Simulation summary

According to LAK on r2SCAN geometries, Ta_Ga-substituted α-Ga2O3 (R-3c) at an Ta fraction of 1.56% on the Ga site, 6.5×10²⁰ cm⁻³ (periodic array of neutral dopants, at the undoped r2SCAN lattice, site symmetry 1, no spin-orbit coupling) (remark: not checked against measurements; another form is close in energy, and other methods may prefer it) has an average energy above E_V of the second-lowest majority-spin Ta d-derived level in the CB of 5.16 eV, a lower edge of the second-lowest majority-spin Ta d resonance in the conduction band relative to the valence band maximum of 5.09 eV, a top of the second-lowest majority-spin Ta d level in the conduction band above the valence band edge of 5.27 eV, an occupancy of the second-lowest spin-majority Ta d band inside the conduction band of 0.0 % and a Ta projection of the second-lowest majority-spin Ta d-like band in the CB of 71 %.